DFT results

## Dy2O2(CN2) [P-3m1, trigonal]
r²SCAN+rVV10 results
density ρ: 6.86 g/cm^3
decomposition energy (negative if stable): -71 meV atom⁻¹